First-principles data

CaLaPTe (No. 160), neutral Vac_La, 28-atom host supercell by DD-r²SCANH (remark: doubtful: differences from other cells or methods may come from unequal k-meshes, smearings or other settings) -> largest spin moment on one atom 0.301 μB
Zr2WGe2 (No. 127) by HSE06 (remark: doubtful: it includes the strain energy of another functional's geometry) -> formation energy -0.7 eV/atom